{"formula": "Sc₂YO₄", "sg": "Cmcm, orthorhombic", "xc": "DFT (PBEsol)", "magnetization M [μB/atom]": 0.00}